When WO3 (P21/c) is measured, the density is 7.16 g/cm³ (specific gravity). WO3 in P2/c was studied in r²SCAN+U, where its density ρ equals 6.74 g/cm^3 and its signed distance to the hull of all other phases (positive above) equals 7 meV/atom.

Within DD-r²SCANH with spin-orbit coupling, TlIn2(BO3)3 in No. 165 is found to have a lowest direct band-to-band transition energy minus band gap in DD-r2SCANH of 0.60 eV.

GaAl4N5 in No. 36 was studied in r²SCAN, where its formation enthalpy equals -1.44 eV/atom.

Within r²SCAN, Sr5Nb2O10 in No. 5 is found to have a volume per atom of 14.8 Å3/atom.

Within r²SCAN, CoOsAl2 in Fm-3m is found to have a volume per atom of 12.6 Å3/atom.

CaCrTeO6 in No. 163 was studied in r²SCAN, where its maximum local magnetic moment equals 1.64 μB, its saturation magnetization equals 0.00 T and its E(lowest non-FM order) − E(FM) equals -1 meV per magnetic atom.

Measurements on Pd3As (I-4) find a density of 10.88 g/cm³ (tetragonal, synthetic). Within B3LYP, Pd3As in No. 82 is found to have a density ρ of 10.13 g/cm^3 and a signed distance to the hull of all other phases (positive above) of 10 meV/atom.

Th4TiN5 in No. 59 was studied in r²SCAN, where its volume per atom equals 15.8 Å3/atom.

CdIn2GeN4 in I-42m was studied in QSGW, where its theoretical bandgap energy equals 1.83 eV.

Within r²SCAN, Ni3SnGe in No. 166 is found to have a net magnetization of 0.00 μ_B/atom.

Within r²SCAN, vanadyl arsenate (VO(AsO4)) in No. 85 is found to have a density ρ of 4.09 g/cm^3, a signed distance to the hull of all other phases (positive above) of 6 meV/atom and a cohesive energy (E_coh) of 4.97 eV/atom.

TiTa3Hg (001) in No. 129 was studied in r²SCAN, where its work function equals 4.48 eV.

Mg15HfBeSi15As24P8 in No. 1 was studied in r²SCANh, where its density ρ equals 3.47 g/cm^3 and its signed distance to the hull of all other phases (positive above) equals 41 meV/atom.

Sc3FeC4 in No. 71 was studied in r²SCAN, where its density ρ equals 4.42 g/cm^3, its signed distance to the hull of all other phases (positive above) equals -17 meV/atom, its cohesive energy (E_coh) equals 6.40 eV/atom and its electronic DOS g(E_F) equals 0.25 per eV per atom.

The (101) surface of LuMgAlO4 in Pnma (against: GaN) was studied in HSE06, as a correction to r²SCAN, where its HSE06 ionisation potential (IP) equals 7.39 eV and its electron affinity χ calculated with HSE06 equals 1.87 eV.

MnFe3Ga in No. 11 was studied in r²SCAN, where its lowest antisite pair formation energy equals -0.15 eV.